Calculated properties

Ca₃SbBr₃ (space group #221) | PET-MAD-S 1.6 (machine-learned potential) (remark: without LO-TO splitting) | top optical phonon: 222 cm-1
SrCu₃O₄ (space group #123) | r2SCAN | density of states within about 0.4 eV of the Fermi level: 0.260 states/eV per atom | spin polarisation near the Fermi level: 17.91 % | largest spin moment on one atom: 0.595 μB
KRbI2O6 (space group Pm) | r2SCAN | calculated band gap: 2.98 eV
Ti₃V₃C₄Si₂ (space group #156), in the Ti₃Ta₃C₄Si₂ lattice | r2SCAN | mean distance to the nearest neighbour: 2.223 Å | mean distance from the V site to its first shell of neighbours: 2.155 Å
Pt₂CdCu (space group #123) | PBEsol | volume: 14.9 Å³/atom
Cs₂KCdF₆ (space group #12) | LDA | density of states within about 0.2 eV of the Fermi level: 0.911 states/eV per atom
ordered Sc₀.₅In₀.₅N (space group #129) | MS-PBEl | mean electron mass: 0.35 m_e
AlB₃P₂As₂ (space group #156) | PET-OMat-S (machine-learned potential) | energy of formation: -0.09 eV/atom